## Na32Mn7TaO32 in P1
r2SCAN+U results
G: 27 GPa
Young modulus: 71 GPa